Calculated properties

formula & space group & system & functional & remark & result \\
\hline
SnSiGe2 & P1 & Sb(Ge) (site 8 of 8), 1 in 16 & HSE & - & calculated widest gap near the Fermi level 0.503 eV; calculated gap between filled and empty levels 0.000 eV \\
Ru3Mo & P63/mmc & - & r²SCAN & - & density of states within about 0.4 eV of the Fermi level 0.948 states/eV per atom; shear modulus (Hill average) 172.8 GPa; Young's modulus (Hill average) 439.3 GPa; elastic constant C11 532.6 GPa; elastic constant C12 215.2 GPa; elastic constant C13 193.9 GPa \\
Sn2Pb3S4Se & C2 & Ge(Pb) (site 3 of 3), 1 in 15 & r²SCAN & doubtful & substitution energy 0.9 eV \\
delafossite InCuO2 & - & Mn(Cu), 1 in 7 & GGA-PBEsol & - & substitution energy 0.0 eV \\
HfSi2 & C2/c & Ag substituting for Hf, 1 in 10 & HSE & - & substitution energy 4.2 eV \\
lithium niobite (NbLiO2) & - & Pt(Nb), 1 in 8 & HSE & - & calculated widest gap near the Fermi level 0.452 eV; calculated gap between filled and empty levels 0.452 eV; net spin moment of the cell 1 μB; largest spin moment on one atom 0.120 μB \\
Mo2SSeTe2 & P1 & P(Se), 1 in 6 & PET-OMat-S (machine-learned potential) & doubtful: it includes the strain energy of another functional's geometry & substitution energy 0.9 eV \\
Mn2CoAl & F-43m & Mg substituting for Mn (next to 4 Co and 4 Mn), 1 in 16 & r²SCAN+rVV10 & doubtful: the run may have ended in a false, metastable or unconverged electronic or spin state & substitution energy 0.7 eV \\
AgScSrTe3 & Cmcm & - & GGA-PBEsol & - & formation energy -1.1 eV per atom \\
EuF3 & Pnma & (100) surface, 9.9 Å film & HSE & - & calculated band gap 4.5 eV \\
Ga4Cu2NiSr & R-3m & - & r²SCAN & - & lattice constant a 4.117 Å; lattice constant c 28.03 Å; density 6.688 g/cm³; mean distance to the nearest neighbour 2.593 Å; shortest distance between two atoms 2.499 Å \\
SrMgHfZrSb4 & P-1 & - & r²SCAN & - & formation energy -0.7 eV per atom \\